Calculated properties

[r²SCAN on HSE06 geometries] β-silicon nitride, P_Si defect, charge -2, spin 1/2, about C1 symmetry, nucleus: N with 3 Si at 1.72 to 1.75 Å, 3.04 Å from the atom with the most spin (remark: this charge is never the stable one): quadrupole coupling eQVzz/h of ¹⁴N = -2.45 MHz, net spin on the atom (in its Voronoi cell) = 0.043 electrons
[r²SCAN on HSE06 geometries] w-aluminum nitride, Al_i defect, charge 0, spin 1/2, about Cs symmetry, nucleus: N with 5 Al at 1.85 to 2.11 Å, 3.26 Å from the atom with the most spin: quadrupole coupling eQVzz/h of ¹⁴N = -1.81 MHz, net spin on the atom (in its Voronoi cell) = 0.069 electrons